First-principles data

Task: estimate the PBEsol+DMFT at 600 K result for RhLi<sub>2</sub>O<sub>3</sub> (space group C2/m) (double counting: following, kelvin: 600).
Answer: relative DMFT spectral weight of the magnetic ions at the poorer gap edge (taken as 0 for no gap or a gap set by a wide band) 0.0 %

Task: estimate the DFT (PBE) result for C15 Os<sub>2</sub>U.
Answer: maximum magnetic moment on an individual atom 1.46 μ_B, volume magnetization μ<sub>0M</sub> 0.35 T, magnitude of the spin polarization at the Fermi level 20 % and lowest energy among non-FM spin configurations, referenced to FM 33 meV per magnetic atom

Task: estimate the r2SCAN+rVV10 result for PdCs<sub>2</sub>GeCl<sub>6</sub> (space group Fm-3m).
Answer: average volume per atom 26.4 A^3/atom

Q: What does r2SCANh give for NbCs<sub>2</sub>OCl<sub>5</sub> (space group I4mm)?
A: The calculated bandgap is 3.23 eV.

Q: What does r2SCAN+rVV10 give for 1T-TiSe<sub>2</sub>?
A: The ρ<sub>calc</sub> is 5.17 g/cm3, the energy above the convex hull of competing phases is -40 meV/atom, the cohesive energy E<sub>c</sub> is 4.74 eV atom⁻¹ and the electronic DOS g(E<sub>F</sub>) is 0.18 per eV per atom.
Measurements on TiSe2 (P-3m1) find a density of 5.26 g/cm³ (hexagonal) and a cohesive energy of 4.49 eV per atom (heats of formation).

Q: What does r2SCAN+U give for Cr<sub>4</sub>Sr<sub>3</sub>O<sub>7</sub> (space group Cmmm)?
A: The formation energy per atom is -2.43 eV atom⁻¹.

Task: estimate the DFT (r2SCAN) result for Nb2V3MoFe3 (space group Imma).
Answer: ρ<sub>calc</sub> 7.96 g/cm3, energy above the convex hull of competing phases 91 meV/atom, cohesive energy E<sub>c</sub> 5.19 eV atom⁻¹ and electronic DOS g(E<sub>F</sub>) 0.75 per eV per atom

Q: What does r2SCAN+rVV10 give for FeTeCl<sub>7</sub> (space group P1)?
A: The formation energy per atom is -0.96 eV atom⁻¹.

Task: estimate the DFT (r2SCAN) result for Y<sub>3</sub>CHSe<sub>2</sub> (space group P6<sub>3</sub>/mmc).
Answer: ion-clamped dielectric constant (r²SCAN) 10.04

Task: estimate the hybrid DFT (HSE06) result for Lu<sub>2</sub>O<sub>2</sub>Se (space group P-3m1).
Answer: calculated E<sub>g</sub> (direct) 3.14 eV

Task: estimate the hybrid DFT (HSE06) result for CsCuZnSe2 (space group I-4m2).
Answer: average volume per atom 25.6 A^3/atom

Q: What does hybrid DFT (HSE06) give for AlMgCsF<sub>6</sub> (space group F-43m)?
A: The calculated bandgap is 8.51 eV.

Task: estimate the DFT (r2SCAN) result for LiBaAsP6 (space group P21/m).
Answer: ρ<sub>calc</sub> 3.05 g/cm3, energy above the convex hull of competing phases 30 meV/atom and cohesive energy E<sub>c</sub> 3.50 eV atom⁻¹

Task: estimate the DFT (r2SCAN) result for Fe<sub>2</sub>LiCsO<sub>4</sub> (space group P2<sub>1</sub>).
Answer: ρ<sub>calc</sub> 4.15 g/cm3, energy above the convex hull of competing phases 68 meV/atom and cohesive energy E<sub>c</sub> 4.65 eV atom⁻¹

Task: estimate the r2SCAN+rVV10 result for CdPbTe<sub>2</sub> (space group P2<sub>1</sub>2<sub>1</sub>2<sub>1</sub>).
Answer: bulk modulus 33 GPa

Q: What does DFT (r2SCAN) give for GaMnAsTe (space group P-4m2)?
A: The average volume per atom is 26.1 A^3/atom.